Computed values

crystal; space group; theory; remark; alloy formation enthalpy from the P1 parent compounds Mg₄ZnSSe₄ and Mg₄ZnSTe₄ [meV per atom]
ZnMg₄STeSe₃; P1, triclinic; SCAN0; doubtful: it includes the strain energy of another functional's geometry; 16.08